bare α-Al₂O₃ (0001) substrate, C atom (in C2H5; bonded to 3 H and C) of reacted ZnEt2 (split into C2H5Zn (on O) and C2H5 (on Al)), adsorbate coverage of 0.73 per nm² by r2SCAN ΔSCF on r2SCAN+rVV10 geometries (remark: not checked against measurements; other products may be lower) → core-level C 1s binding-energy shift (relative to C bonded to 3 H and C in gaseous ZnEt2) -1.42 eV, initial-state part of the C 1s shift (relative to C bonded to 3 H and C in gaseous ZnEt2) -0.53 eV, final-state (screening) part of the C 1s shift (relative to C bonded to 3 H and C in gaseous ZnEt2) -0.89 eV
clean Ir(111), C atom (bonded to 2 H and 2 C; one of 2 alike) of intact adsorbed Ru(EtCp)2, adsorbate coverage of 0.98 per nm² by RPBE ΔSCF on r2SCAN+rVV10 geometries (remark: not checked against measurements; partly dissociated, with a bond stretched by over 18%; at best metastable, as a reacted form is lower; the hole is probably overscreened in this small cell; a charge-transfer final state, so the main line may lie higher) → core-level C 1s binding-energy shift (relative to C bonded to 2 H and 2 C in gaseous Ru(EtCp)2, after adding the adsorbate-free surface's work function) 0.80 eV
hydroxylated monoclinic HfO₂(1̄11) surface (2.3 terminal OH/nm², 2.3 bridging OH/nm²), C atom (bonded to H and 2 N) of intact adsorbed imidazole, adsorbate coverage of 0.76 per nm² by HSE06 ΔSCF on r2SCAN+rVV10 geometries (remark: not checked against measurements) → core-level C 1s binding-energy shift (relative to C bonded to H and 2 N in gaseous imidazole) 0.39 eV
bare C54-TiSi2(001), C atom (bonded to H and 2 C) of intact adsorbed pyrrole, coverage 0.64 per nm² by PBEsol ΔSCF on r2SCAN+rVV10 geometries (remark: not checked against measurements; the thin slab distorts; the surface is metastable, as it has a lower form) → core-level C 1s binding-energy shift (relative to C bonded to H and 2 C in gaseous pyrrole, after adding the adsorbate-free surface's work function) -1.54 eV
bare RuAl(110) surface, C atom (bonded to 3 H and Al) of intact adsorbed AlMe2Cl, adsorbate coverage of 1.00 per nm² by PBEsol ΔSCF on r2SCAN+rVV10 geometries (remark: not checked against measurements; at best metastable, as a reacted form is lower) → C 1s core-level shift with respect to C bound to 3 H and Al in gaseous dimethylaluminum chloride, after addition of the adsorbate-free surface work function -2.06 eV
α-quartz SiO₂, complex formed by S replacing O and C replacing Si, charge 0, atom: C with 3 O at 1.38 to 1.40 Å and 1 S at 1.86 Å, part of the defect by r2SCAN ΔSCF (remark: such values missed their lab check) → ΔE_B(C 1s) relative to C_Si (q = 0) -1.44 eV, C 1s initial-state CLS vs. C_Si (q = 0) -0.86 eV, final-state screening term in ΔE_B(C 1s) relative to C_Si(q = 0) -0.58 eV
clean Rh(111), C atom (bonded to 3 H and Si; one of 3 alike) of intact adsorbed SiMe3(OMe), adsorbate coverage of 1.01 per nm² by r2SCAN ΔSCF on r2SCAN+rVV10 geometries (remark: not checked against measurements) → core-level C 1s binding-energy shift (relative to C bonded to 3 H and Si in gaseous SiMe3(OMe), after adding the adsorbate-free surface's work function) -0.84 eV, initial-state part of the C 1s shift (relative to C bonded to 3 H and Si in gaseous SiMe3(OMe), after adding the adsorbate-free surface's work function) 1.45 eV, final-state (screening) part of the C 1s shift (relative to C bonded to 3 H and Si in gaseous SiMe3(OMe), after adding the adsorbate-free surface's work function) -2.29 eV
polar-face SiO₂/4H-SiC interface model 3, C atom (bonded to 3 Si at 1.78 to 1.79 Å; 0.0 Å from the defect's centre; 0.8 Å into the 4H-SiC from the interface at the C face (000-1) of 4H-SiC) at a C dangling bond (backed by three Si) (charge -1; 0.8 Å into the 4H-SiC from the interface at the C face (000-1) of 4H-SiC) in a stack by PBEsol ΔSCF on HSE06 geometries (remark: atoms' shifts narrowly missed their lab check; one small model of the interface) → C 1s BE shift (reference: mean peak position inside defect-free 4H-SiC) -2.15 eV, initial-state part of ΔE_B(C 1s) w.r.t. the mean E_B of interior sites in 4H-SiC with the defect absent -2.13 eV, final-state contribution to the C 1s core-level shift relative to the mean line inside defect-free 4H-SiC -0.02 eV